Simulation summary

- Ta2HfC2 (R-3m): DFT (r2SCAN) total magnetic moment per atom 0.00 μ_B/atom
- Mg8Hg3ZnSe12 (P1): HSEsol total magnetic moment per atom 0.00 μ_B/atom
- Y4ScN5 (I4/m): DFT (r2SCAN) total magnetic moment per atom 0.00 μ_B/atom
- Ta3Ge (P4_2/n): DFT (PBEsol) total magnetic moment per atom 0.00 μ_B/atom
- In2V2O7 (C2/m): r2SCAN+U (remark: the magnetic order is undecided) total magnetic moment per atom 0.18 μ_B/atom
- Al4GaCu7 (C2/m): DFT (r2SCAN) total magnetic moment per atom 0.00 μ_B/atom
- Ba3Cd2Sn3 (Cmcm): DFT (r2SCAN) total magnetic moment per atom 0.00 μ_B/atom
- Cd5TeSe4 (P3m1): r2SCAN+rVV10 total magnetic moment per atom 0.00 μ_B/atom
- Nb3N (Pnma): DFT (r2SCAN) total magnetic moment per atom 0.00 μ_B/atom
- Sn4Ni3 (C2/m): DFT (r2SCAN) total magnetic moment per atom 0.00 μ_B/atom
- HgGa4P4Se (R3m): HSE06+D3 total magnetic moment per atom 0.00 μ_B/atom
- SnTi2CaO6 (Pmn2_1): DFT (PBEsol) total magnetic moment per atom 0.00 μ_B/atom
- Ni7B3 (P6_3mc): DFT (r2SCAN) total magnetic moment per atom 0.00 μ_B/atom
- ilmenite TiCdO3 (R-3): r2SCAN+rVV10 total magnetic moment per atom 0.00 μ_B/atom
- Y4ZnTe3 (Cmmm): r2SCAN+rVV10 total magnetic moment per atom 0.00 μ_B/atom
- SnZnSrSe4 (Ama2): r2SCAN+rVV10 total magnetic moment per atom 0.00 μ_B/atom
- BiCu2O4 (I41/a): r2SCAN+U total magnetic moment per atom 0.00 μ_B/atom
- PtBa2 (R-3m): DFT (r2SCAN) total magnetic moment per atom 0.00 μ_B/atom
- Ir2Tm3Si3 (Cmcm): DFT (r2SCAN) (remark: 4f moments left out) total magnetic moment per atom 0.00 μ_B/atom
- Al7InLa8O24 (Pm-3m): r2SCANh total magnetic moment per atom 0.00 μ_B/atom
- TmSm3O6 (R-3): r2SCAN+rVV10 (remark: 4f moments left out) total magnetic moment per atom 0.00 μ_B/atom
- InRh3Mg2 (P-3m1): DFT (r2SCAN) total magnetic moment per atom 0.00 μ_B/atom
- chalcopyrite InAuTe2: r2SCAN+rVV10 total magnetic moment per atom 0.00 μ_B/atom
- W23RhN48 (C222): DFT (r2SCAN) (remark: the magnetic order is undecided) total magnetic moment per atom 0.01 μ_B/atom